{"formula": "MgBa2S2I2", "sg": "I4/mmm", "case": "(100) surface plane, 7.4 Å slab", "xc": "WC", "electron affinity (EA) [eV]": 2.07}
{"formula": "Sn4InCu2Au", "sg": "P-3m1", "case": "(10-10) surface plane, 11.3 Å slab", "xc": "DFT-r2SCAN", "surface energy [J m⁻²]": 0.58}
{"formula": "SrCa6Mg2", "sg": "P4/mmm", "case": "neutral Ca vacancy (site 2 of 3), 36-atom cell, from the pure elements", "xc": "SevenNet-0 (machine-learned potential)", "formation energy E_f [eV]": 0.50}
{"formula": "SrCaAuAl", "sg": "Amm2", "case": "(110) surface, 9.4 Å film", "xc": "DFT-HSE06", "remark": "doubtful: it includes the strain energy of another functional's geometry", "surface energy [J m⁻²]": 0.62}
{"formula": "HfFe2Si2", "sg": "Pbcm", "case": "(010) surface plane, 3.5 Å slab", "xc": "vdW-DF-C09", "density of states within about 0.2 eV of the Fermi energy [states/eV per atom]": 0.742, "spin polarization near EF [%]": -21.70, "largest on-site spin moment [Bohr magnetons]": 1.360}
{"formula": "AlGa2As3", "sg": "R3", "case": "Ge replacing Al (site 1 of 2), substitution level 1/8", "xc": "DFT-r2SCAN", "unit-cell parameter a [Å]": 6.946, "lattice constant c [Å]": 19.77, "average distance from the dopant site to its 4 nearest neighbors [Å]": 2.505, "relative change in volume per atom [%]": 0.688}
{"formula": "GaCd2CuS4", "sg": "Cm", "case": "(010) surface plane, 9.7 Å slab", "xc": "HSE03", "electron affinity (EA) [eV]": 3.85}
{"formula": "In4NiCa", "sg": "Cmcm", "case": "(110) surface plane, 8.5 Å slab", "xc": "DFT-HSE06", "work function Φ [eV]": 3.65}